{"formula": "C6H4Cl3CsN2O3", "sg": "P21/m", "case": "(010) surface, ending in O over H", "xc": "r2SCAN+rVV10", "γ_surf [J m-2]": 0.19}
{"formula": "La2Bi4O9", "sg": "C2", "case": "(201) surface, ending in O over Bi and O", "xc": "r2SCAN", "γ_surf [J m-2]": 0.50}
{"formula": "potassium hexabromostannate", "sg": "P4/mnc, No. 128", "case": "(201) facet, a half-occupied layer of Br termination above a half-occupied layer of Br, a half-occupied layer of K2Br2, a half-occupied layer of Br, Sn, a half-occupied layer of Br and K2Br2", "xc": "r2SCAN+rVV10", "γ_surf [J m-2]": 0.17}
{"formula": "BaMg2Sb2", "sg": "P-3m1, No. 164", "case": "(10-10) facet, a half-occupied layer of Ba termination above MgSb", "xc": "r2SCAN+rVV10", "γ_surf [J m-2]": 0.76}